Mg2MnTaN4 in P2/m by DFT (r2SCAN) => formation energy per atom -1.07 eV/atom
CrCmS3 in Pnma by DFT (r2SCAN) => formation energy per atom -1.66 eV/atom
Er2SmCs3S6 in C2/m, #12 by r²SCAN+rVV10 => formation energy per atom -2.17 eV/atom
Hf4C2BiTe in P-6m2, #187 by DFT (r2SCAN) => formation energy per atom -0.80 eV/atom